Simulation summary

* NbS4W (P-6m2), +3.38% shear strain between [1-100] and [11-20]: DFT (PBE) electronic DOS in a window of about ±0.2 eV centered on the Fermi energy 0.419 states/eV per atom
* Au2Bi (Fd-3m), at 1.5 GPa: TPSS electronic DOS in a window of about ±0.2 eV centered on the Fermi energy 0.223 states/eV per atom
* HfSnTe4 (P4/mmm), at 1 GPa: DFT (LDA) electronic DOS in a window of about ±0.2 eV centered on the Fermi energy 0.629 states/eV per atom
* hexagonal diamond elemental tin, -2% biaxial strain in the (11-20) plane: DFT (PBEsol) electronic DOS in a window of about ±0.2 eV centered on the Fermi energy 0.056 states/eV per atom, elastic strain energy 7.511 meV/atom, average in-plane stress (tensile positive) -1.736 GPa
* CoPt2Si6 (Immm): DFT (LDA) electronic DOS in a window of about ±0.2 eV centered on the Fermi energy 0.167 states/eV per atom
* F3In4N3 (C2): DFT (LDA) (remark: doubtful) electronic DOS in a window of about ±0.2 eV centered on the Fermi energy 0.013 states/eV per atom
* MoTi (Cmmm): DFT (PBEsol) electronic DOS in a window of about ±0.2 eV centered on the Fermi energy 1.145 states/eV per atom, average electron speed at the Fermi level 4.626 10⁵ m/s
* MoS4V (P-6m2), +1.5% biaxial strain in the (0001) plane, other dimensions held: DFT (PBEsol) electronic DOS in a window of about ±0.2 eV centered on the Fermi energy 0.346 states/eV per atom, spin polarization near the Fermi level -38.21 %, largest atomic spin magnetic moment 0.780 Bohr magnetons
* CN2V2W (Amm2): DFT (r2SCAN) electronic DOS in a window of about ±0.2 eV centered on the Fermi energy 0.114 states/eV per atom
* tungsten monocarbide (P63mc): DFT (r2SCAN) electronic DOS in a window of about ±0.2 eV centered on the Fermi energy 0.233 states/eV per atom, average electron speed at the Fermi level 3.524 10⁵ m/s
* HfZr (P-3m1): DFT (PBEsol) electronic DOS in a window of about ±0.2 eV centered on the Fermi energy 0.913 states/eV per atom, average electron speed at the Fermi level 3.247 10⁵ m/s
* ScSi2V (Pmma), at 7.5 GPa: PW91 electronic DOS in a window of about ±0.2 eV centered on the Fermi energy 0.880 states/eV per atom
* C15 HfNi2 (Fd-3m): DFT (r2SCAN) electronic DOS in a window of about ±0.2 eV centered on the Fermi energy 0.561 states/eV per atom, polycrystalline shear modulus in the Voigt-Reuss-Hill approximation 94.27 GPa, Young's modulus E in the Hill approximation 243.4 GPa, single-crystal elastic constant C11 308.0 GPa, single-crystal elastic constant C12 137.5 GPa, single-crystal elastic constant C44 100.8 GPa
* AlBNP (Cm): optB88-vdW electronic DOS in a window of about ±0.2 eV centered on the Fermi energy 0.105 states/eV per atom
* vanadium(IV) selenide, ultrathin sheet: DFT (PBEsol) (remark: doubtful) electronic DOS in a window of about ±0.2 eV centered on the Fermi energy 0.758 states/eV per atom, largest atomic spin magnetic moment 0.195 Bohr magnetons
* CoGeNiSi (Pmc21), -0.75% biaxial strain in the (100) plane: DFT (PBE) electronic DOS in a window of about ±0.2 eV centered on the Fermi energy 0.335 states/eV per atom, elastic strain energy 0.475 meV/atom, average in-plane stress (tensile positive) -0.724 GPa